Computed values

Task: estimate the PBE0-D3(BJ)//ωB97X-D3(BJ) result for Ru(CH$_{2}$CHCHCH$_{2}$)(CO)$_{2}$ + CH$_{4}$ → RuH(CH$_{2}$CHCHCH$_{2}$)(CH$_{3}$)(CO)$_{2}$ (gas phase, oxidative addition) (remark: the same calculation in ωB97M-V missed its lab check on transition metals' reaction enthalpies; a species has a lower, rearranged form; the path may end in a higher isomer of the product).
Answer: enthalpy of reaction at 298 K 37.2 kJ/mol

Task: estimate the r2SCAN-D4//ωB97X-D3(BJ) result for Zr(C$_{2}$H$_{5}$)F$_{3}$ + Zn(C$_{2}$H$_{5}$)$_{2}$ → Zr(C$_{2}$H$_{5}$)$_{2}$F$_{2}$ + Zn(C$_{2}$H$_{5}$)F (gas-phase ligand exchange) (remark: not checked against measurements).
Answer: enthalpy of reaction at 298 K 113.6 kJ/mol